Simulation summary

At the r2SCAN meta-GGA level, the point defect H$_{\mathrm{i}}$ in ordered Ni$_4$Ga$_{0.5}$Al$_{0.5}$ (R$\bar{3}$m) shows a binding energy of a single interstitial H atom of 0.27 eV, a ΔV on adding one H atom of 1.9 Å³, a net spin moment change of the simulation cell after inserting one hydrogen atom of -0.80 Bohr magnetons and a net magnetic moment reduction caused by one added H atom of 0.80 Bohr magnetons.
At the r2SCAN meta-GGA level, ZrTiTaWN$_5$ (R3m) shows a calculated energy band gap of 0.00 eV.
According to HSE06 hybrid DFT, K2Sn2O3 (I213) has a calculated lowest direct bandgap of 1.89 eV and a calculated electronic band gap E$_g$ with SOC included of 1.76 eV.
At the r2SCAN meta-GGA level, LaSm$_2$SbO$_7$ (Cmcm) (remark: 4f moments left out) shows a net magnetic moment μ of 0.00 μB per atom.
According to r2SCAN meta-GGA, Ca4GeSi (P21/m) has a net magnetic moment μ of 0.00 μB per atom.
According to r2SCAN meta-GGA, the (10-1) surface of Hf2NbC2 (C2/c) has an electron work function of 3.58 eV.
At the the study of adsorption in HSE06 (starting from r²SCAN's structures) level, the (0001) surface of Na2Mg3W5N10 (R3m) (remark: on one of two sides that nearly tie) shows a HSE06 ΔE$_{ads}$(H) of -1.63 eV and a ΔΔE_ads(H − Cl) from HSE06 hybrid DFT of -0.24 eV.
According to HSE06 hybrid DFT, CaGeN$_2$ (P3m1) has an E$_{form}$ of -0.29 eV atom⁻¹.
According to r²SCAN+D4, SiTeSe (P2$_1$/c) has a V/N of 31.2 A^3/atom.
According to r²SCANh, LiCu15B16OSe31 (P1) has an energy relative to competing phases of 32 meV atom⁻¹.
At the HSE06 hybrid DFT level, La$_7$YGa$_8$O$_{24}$ (Pm) shows a net magnetic moment μ of 0.00 μB per atom.
According to r²SCAN+rVV10, BaAl$_2$Se$_4$ (I$\bar{4}$) has a V/N of 29.3 A^3/atom.
At the r2SCAN meta-GGA level, K$_2$CoO$_3$ (Cmcm) shows a density of 2.86 g/cm3 and an atomization energy per atom of 3.96 eV atom⁻¹.
At the r²SCAN+rVV10 level, La$_2$Th$_2$O$_7$ (211) (Fd$\bar{3}$m) shows a surface energy γ of 1.40 J/m^2.
According to r2SCAN meta-GGA, Ba$_4$Cu$_5$Ag (Amm2) has an E$_{form}$ of -0.03 eV atom⁻¹.
According to NEVPT2, ZnTa$_2$O$_6$ (P321) has a Ni(II) ³T2 crystal-field band energy of 0.74 eV, a Ni²⁺ ³A_2 → ³T_1(F) transition energy of 1.28 eV and a ligand-field excitation energy to the ³T_1(P) state of nickel(II) of 2.99 eV.
According to r2SCAN meta-GGA, Zr2NbSi2 (Cmmm) has a net magnetic moment μ of 0.00 μB per atom.
According to a search for surface states (r²SCAN), MgAs$_2$ (I4$_1$22) (remark: may differ on a face or cut of like energy) has a calculated intrusion of empty surface bands into the bulk gap of 0.00 eV, a calculated extent of occupied surface states into the band gap of 0.11 eV and a calculated portion of the bandgap spanned by surface states of 0.11 eV.
At the r2SCAN meta-GGA level, BaSm$_2$PdO$_5$ (P4/mbm) shows a rigidity modulus of 65 GPa and a Young's modulus of 169 GPa.
At the the study of adsorption in HSE06 (starting from r²SCAN+rVV10's structures) level, Mg$_2$RhAgSb$_2$ (110) (I$\bar{4}$2d) shows a HSE06 ΔE$_{ads}$(H) of -0.38 eV.
At the r2SCAN meta-GGA level, Al$_3$TiMo$_6$N$_{12}$ (P312) shows a density of 6.73 g/cm3, an atomization energy per atom of 5.84 eV atom⁻¹ and a DOS(E$_F$) of 0.24 per eV per atom.
At the r2SCAN meta-GGA level, BaZrTiTaN$_4$ (R3m) shows a V/N of 12.7 A^3/atom.
At the r2SCAN meta-GGA level, KBiO3 (R-3c) shows a V/N of 14.6 A^3/atom.
At the r2SCAN meta-GGA level, Ca3Au2O4 (C2/m) shows an E$_{form}$ of -2.13 eV atom⁻¹.